We ran r2SCAN on La on Hf's site next to a vacancy of O in HfO2 (Pca21) (in its lowest form at each charge) (remark: the supercell may bias an open shell's anisotropy; not checked against measurements) and found that its algebraically smallest eigenvalue of P_ij, the elastic dipole tensor, in the 0 charge state (positive if the crystal expands) is 9.9 eV, its second-largest principal component of the elastic dipole tensor for charge state 0 (positive if the defect expands the lattice) is 12.3 eV and its P_1 in the 0 charge state (elastic dipole principal values ordered P_1 ≥ P_2 ≥ P_3, positive for dilatation of the crystal) is 14.3 eV. When a C atom (in CH3; bonded to 3 H, and to 3 W of the surface) of the adsorbed product of the step InMe3 → InMe2* + Me* on W(110)-(2×1) with 0.5 ML of O in threefold hollow sites (0.88 nm⁻² coverage) is calculated with PBEsol ΔSCF on r2SCAN+rVV10 geometries (remark: its lab check passed, but had no case like this; the product may have lower forms), the C 1s BE (vs. E_F, one-point calibration to experiment) is 284.07 eV. When Ca on Ga's site in ZnInGaO4 (R3m) (ordered model, charge -1) is calculated with r2SCAN + T-matrix (remark: not checked against measurements; the defect's scattering is probably a little low; a charged defect's resonance can depend on the cell's size; the real, disordered material conducts heat much less well), the frequency of the lowest phonon-scattering resonance, sharp or broad, determined from scattering phase shifts is 2.4 THz. When a W atom (bonded to O and 4 Cl, and to 2 Rh of the surface) of intact adsorbed WOCl4 on bare Rh(111) (coverage 1.01 per nm²) is calculated with RPBE ΔSCF on r2SCAN+rVV10 geometries (remark: not checked against measurements; partly dissociated, with a bond stretched by over 18%; at best metastable, as a reacted form is lower; less sure for a transition metal in a compound), the ΔBE(W 4f7/2) vs. W bonded to O and 4 Cl in WOCl4(g) (adsorbate-free surface work function added) is -4.51 eV. When a surface Si atom (bonded to 3 N, and to O of the adsorbate; 1.8 Å below the adsorbate-free surface's top heavy atom) beside the adsorbed product of the step NH2* + HCOOH → O2CH* + NH3 on β-Si3N4(10-10) with 4.5 NH2 and 4.5 NH per nm² (coverage 0.76 per nm²) is calculated with r2SCAN on r2SCAN+rVV10 geometries (remark: the product may have lower forms), the ground-state Bader charge of Si is 3.11 e and the atoms-in-molecules (AIM) charge on Si with the core vacancy present and its charge counted is 3.13 e. When the (v(C) + Mg(C)) complex in diamond (C) (charge -3, spin 1/2, about Ci symmetry, nucleus: C with 4 C at 1.53 to 1.55 Å, 2.43 Å from the atom with the most spin, mean of 2 alike) is calculated with PBEsol on HSE06 geometries (remark: not a gapped ground state in this method), the isotropic HFCC for ¹³C is 9.06 MHz, the dipolar ¹³C hyperfine coupling constant T (A∥ = a_iso + 2T) is 1.32 MHz and the N↑ − N↓ in the atom's Voronoi cell is 0.010 electrons. When the (O(N) + Be(Al)) complex in wurtzite AlN (P63mc) (charge 0, atom: Al with 1 O at 1.84 Å and 3 N at 1.87 to 1.88 Å, 1.8 Å from the defect) is calculated with r2SCAN ΔSCF (remark: such values missed their lab check, which had only other elements), the Al 2p binding energy shift with respect to the pristine bulk is 0.48 eV, the initial-state Al 2p binding-energy shift with respect to the pristine crystal is 0.39 eV and the screening contribution to the Al 2p binding-energy shift with respect to the pristine crystal is 0.09 eV. When Te-site-doped CdTe (F-43m) with 9.0×10²⁰ P atoms per cm³ (6.25% of that sublattice) (neutral dopants in a periodic supercell, lattice constants fixed at the undoped r2SCAN+rVV10 values, without SOC) is calculated with TASK on r2SCAN geometries (remark: the same calculation in HSE06 missed its lab check), the calculated dopant-induced band-gap change ΔE_g between host-derived band edges is -0.045 eV.